Computed values

compound, space group, system, method, remark, result
ligand-exchange equilibrium [WO2(C2H4O2)(OH)2(H2O)] + C2H4O2 ⇌ [WO2(C2H4O2)2(OH)2] + H2O in water, -, "ligand, in any protonation state: acetate", PBE0-D3(BJ)/SMD//B3LYP-D4 with no outer waters, "not checked against measurements, and ωB97M-V/SMD's mean absolute error on binding constants is 8.1 log units", common logarithm of the reaction equilibrium constant at 25 °C -2.0
cubic boron phosphide, -, "B-site As (As_B), neutral charge state, defect density 1×10²⁰ cm⁻³", PBEsol (partly with r2SCAN force constants) + T-matrix and Boltzmann transport, "the same calculation in r2SCAN missed its lab check; rough, as its electronic state depends on the k-points", average mass-only phonon-defect scattering rate at 1.5 THz 0.18 ns⁻¹; average mass-only phonon-defect scattering rate at 2 THz 0.66 ns⁻¹; average mass-only phonon-defect scattering rate at 3 THz 5.1 ns⁻¹; average mass-only phonon-defect scattering rate at 4 THz 35 ns⁻¹; average mass-only phonon-defect scattering rate at 6 THz 180 ns⁻¹; average mass-only phonon-defect scattering rate at 8 THz 74 ns⁻¹
otherwise Cl-passivated Si(001)-(2 × 1) surface, -, "reaction Br* + H* → HBr(g) (recombinative desorption) at the two atoms of one dimer (Si-Br and Si-H), lateral cell size 2.36 nm²", r2SCAN+rVV10, the saddle may be that of another motion, saddle-point distance R(Br···H) of the bond formed in the reaction 1.43 angstrom; saddle-point distance R(Si···H) of the bond broken in the reaction 3.38 angstrom; saddle-point distance R(Si···Br) of the bond broken in the reaction 2.68 angstrom
the gas-phase dissociation Ni(O2CH)2 → Ni(O2CH) + O2CH, -, -, ωB97M-V//ωB97X-D3(BJ), not checked against measurements; a ground state's spin is unsure, bond dissociation energy (BDE) at 0 K 4.19 eV
HfI3 + CH3I abstraction channel of the gas-phase HfI4 + CH3 reaction, -, -, PBE0-D3(BJ)//ωB97X-D3(BJ), the same calculation in ωB97M-V missed its lab check on transition metals' reaction enthalpies; strong spin-orbit coupling is left out, heat of reaction ΔH at 298 K 114.9 kJ mol⁻¹
"iron-doped ZrO2 in the polar Pca2_1 phase, Fe on 6.25% of cation sites with compensating V_O on 1.56% of O sites", -, "zero pressure, one Zr30Fe2O63 SQS", PBEsol, not checked against measurements, calculated Eg (counting any defect levels) 1.16 eV
amorphous InGaZnO4 of low density (5.24 g/cm³), -, "In atom (bonded to 5 O and 1 H; to 6 O without the defect; 2.19 Å from the defect) at an O vacancy holding two H (charge +2; as one H on metal and a hydroxyl; the missing O was bonded to 2 In and 2 Zn; nearest metals In at 2.0 Å, In at 2.2 Å, Zn at 2.2 Å, Zn at 2.3 Å and Ga at 3.4 Å)", HSE06 on r2SCAN geometries, "such values missed their lab check, which had only other elements; a learned potential made the glass; the sign means little, as η is near 1", C_Q(¹¹⁵In) 272 MHz
intermediate in the aqueous oxidation of the Si-As bond of SiH2(OH)-AsH2 (a cluster model of arsenic-doped silicon) by H2O2, -, "3 further explicit waters, etchant at 1 mol/L, multistep oxidation; at this point: adduct", B3LYP-D4/C-PCM, -, length of the Si–As bond to the leaving group 2.501 angstrom
Ag solute at the (10-12)[1-210] STGB in hcp Ru, -, "occupying Ru lattice sites, 2.92 solutes per nm²", LAK + Landauer transport, the same calculation in r2SCAN missed its lab check on pure metals' clean boundaries; may not be converged, RA_doped − RA_clean 0.045 fΩ m²; specific resistance 0.595 fΩ m²; average electron reflection coefficient 50.9 %; Landauer–Büttiker conductance per unit area 0.8557 ×10¹⁵ S/m²
Si32P4O74 model of phosphosilicate glass with one phosphorus atom per eight silicon atoms, -, "reaction P=O + H2O → P(OH)-OH of one molecule with one P=O bond, for a typical P=O bond of 1.45 Å, d(P–O) = 1.45, 1.55, 1.55, 1.59 Å at the attacked P, doubly bonded O coordinated to 1 P", rev-vdW-DF2 on r2SCAN+rVV10 geometries, not checked against measurements; the glass is a bond-switching model, initial-state energy (molecule next to the bond) referenced to the free gas and the bare glass -0.47 eV
HBr adsorbed on single-layer MoS2 without a substrate, -, "undissociated, 0.72 molecules/nm²", RPA+rSE@PBEsol//r2SCAN+rVV10, not checked against measurements, "energy of adsorption, negative when adsorption is favorable -0.15 eV"
adsorbate-free W(110), -, "surface W atom (bonded to 10 W, and to O of the adsorbate; level with the adsorbate-free surface's top heavy atom; one of 3 alike) beside adsorbed atomic O, coverage = 0.88/nm2", r2SCAN on r2SCAN+rVV10 geometries, -, ground-state Bader charge of W 0.30 e; atoms-in-molecules (AIM) charge on W with the core vacancy present and its charge counted -0.24 e; spread of initial-state W 4f7/2 binding-energy shifts over like sites (maximum minus minimum) 0.21 eV
K2Ni12As7, P-6, r2SCAN structure, LAK, -, "ballistic-limit conductance per cross-sectional area, current crossing the (0001) plane 0.566 ×10¹⁵ S/m²; ballistic-limit conductance per cross-sectional area, current crossing the (10-10) plane 0.238 ×10¹⁵ S/m²; ballistic-limit conductance per cross-sectional area, current crossing the (11-20) plane 0.237 ×10¹⁵ S/m²; ballistic-limit conductance per cross-sectional area, current crossing the (10-11) plane 0.522 ×10¹⁵ S/m²"
bond scission of adsorbed CH2CO that gives CHCO* and H* on nickel (111), -, -, harmonic transition-state theory on r2SCAN+rVV10//rev-vdW-DF2, the same calculation in rev-vdW-DF2 missed its lab check on barriers, "log10(kf/s⁻¹) at 200 °C 9.4; log10(kf/s⁻¹) at 300 °C 10.1; log10(kf/s⁻¹) at 400 °C 10.6; lg(k_rev/s⁻¹) at 300 °C, site-normalised, unit coverages 5.7; log10 of the reactive uptake coefficient per gas-surface collision at T = 300 °C 0.0"
titanium nitride (TiN), "Fm-3m, cubic", "one F atom captured by the Ti monovacancy, fluorine with 3 Ti and 4 N in its coordination shell", r2SCAN, "rough, from a coarse k-mesh", relaxation volume 4.2 Å3
model of the nitrided Ge(001)–GeO2 interface, -, Ge atom (bonded to 1 N at 1.85 Å and 3 Ge at 2.41 to 2.48 Å; 1.2 Å into the Ge from the interface) in a stack, HSE06 ΔSCF, atoms' shifts narrowly missed their lab check; one small model of the interface, Ge 2p binding energy shift relative to the average inside the Ge layer 0.09 eV
"Si0.5Ge0.5(100)-(2×1), with one H on each dimer atom versus amorphous SiO2 with 4.1 OH per nm²", -, "initial uptake of HfCl4 after the inhibitor (dimethylamino)trimethylsilane (100 Pa; a full layer wherever it stays), precursor at 10 Pa", transition-state theory on HSE06-D3(BJ)//r2SCAN+rVV10 (no better than guessing on published processes), "r2SCAN+rVV10 missed its lab check on sticking probabilities; first steps on ideal surfaces, not a film's selectivity; one patch of a glass that a learned potential made; the limits are for a further step that takes 1 s or no time; the slab has a lower form; this approach missed its lab check on selectivity; uptake on SiO2 may be too high", lower limit of the log10 uptake rate ratio (H-terminated SiGe to SiO2) at 150 °C 1.7; lower limit of the log10 uptake rate ratio (H-terminated SiGe to SiO2) at 250 °C 1.7; upper bound of the log10 uptake rate on hydrogen-terminated SiGe relative to SiO2 at 150 °C 4.0; upper bound of the log10 uptake rate on hydrogen-terminated SiGe relative to SiO2 at 250 °C 3.4
amorphous Ga-Zn-O with Ga:Zn = 5:1, -, "O atom (bonded to 2 Ga and 2 Zn; 3.67 Å from the defect) at interstitial H (charge -1; as a hydroxyl; nearest metals Ga at 2.4 Å, Ga at 2.6 Å, Ga at 2.6 Å, Ga at 2.8 Å and Zn at 2.8 Å)", r2SCAN, "such values missed their lab check; a learned potential made the glass; it may ionize in a larger cell; metals trap two of the electrons, and in HSE06 such forms are almost never as stable as charge +1; includes a lasting rearrangement of the glass", ¹⁷O quadrupolar coupling constant C_Q 3.02 MHz; EFG tensor asymmetry 0.33
nickel monoaluminide (NiAl), "Pm-3m, cubic", Ni excess of 0.2 at.%, r2SCAN + transition-state theory with r2SCAN vibrations, this method missed its lab check on diffusion in compounds; a lower path may exist, "Ea(Df.u., 300 °C) for net transport of whole formula units, non-tracer 3.06 eV; log10 D of whole formula units (D in cm²/s, net transport, not tracer) at 100 °C -44.6; log10 D of whole formula units (D in cm²/s, net transport, not tracer) at 300 °C -30.5; log10 D of whole formula units (D in cm²/s, net transport, not tracer) at 400 °C -26.4; pre-exponential factor of the net-transport (non-tracer) diffusion coefficient of whole formula units 0.0003 cm²/s; activation volume for net-transport (non-tracer) diffusion of whole formula units 1.13 atomic volumes"
gas-phase reaction AlH2I → AlI + H2, -, -, transition-state theory on r2SCAN-D4//PBE0-D3(BJ) with Lindemann falloff, the same calculation in ωB97M-V missed its lab check on main-group rates; the program warned about an electronic state, log10 of the rate coefficient in s⁻¹ at 300 °C with N2 as bath gas at 100 Pa -13.7
a-In–Ga–Zn–O with cation ratio In:Ga:Zn = 2:1:1, -, "O atom (bonded to 2 In and 1 Ga; 2.56 Å from the defect) at an O vacancy holding two H (charge 0; as two H on metals; the missing O was bonded to 1 In, 1 Ga and 2 Zn; nearest metals In at 1.9 Å, Ga at 2.0 Å, Zn at 2.1 Å, Zn at 2.2 Å and Zn at 3.6 Å)", r2SCAN, "such values missed their lab check; a learned potential made the glass; the sign means little, as η is near 1", ¹⁷O quadrupolar coupling constant C_Q 3.96 MHz; EFG tensor asymmetry 0.90
the reaction CO2* → CO* + O* on Al/Rh-terminated RhAl(110), -, -, r2SCAN+rVV10//rev-vdW-DF2, the same calculation in rev-vdW-DF2 missed its lab check, "barrier height from the adsorbed reactant to the transition state 0.39 eV; transition-state level on the energy profile, with the gas-phase reactant as zero -0.15 eV"
MoP, P-6m2, "free-standing 0.96 nm diameter [0001] nanowire, 16 atoms per repeat, as Mo8P8", PBEsol on rescaled r2SCAN geometries, this method missed its lab check on elements' work functions, workfunction ϕ 4.49 eV
copper dialuminide (CuAl2), "I4/mcm, tetragonal", "free-standing (100) slab, 1.7 nm thick,, atomic layers: 17, termination: Al on both faces, as-cut spacing to next Al layer: 1.09 Å, temperature: 300 K, transport direction: [001]", RPBE on rescaled r2SCAN geometries, not checked against measurements, width-normalised ballistic conductance for a chemical potential shift of -0.2 eV 17.9 G₀/nm; width-normalised ballistic conductance for a chemical potential shift of -0.1 eV 18.7 G₀/nm; width-normalised ballistic conductance for a chemical potential shift of +0.1 eV 20.5 G₀/nm; width-normalised ballistic conductance for a chemical potential shift of +0.2 eV 20.3 G₀/nm